Compound; Theory; Minimum Ir-Ir internuclear distance [Å]
the Σ29 (520)[001] symmetric tilt grain boundary in fcc Ir; DFT (r2SCAN); 2.37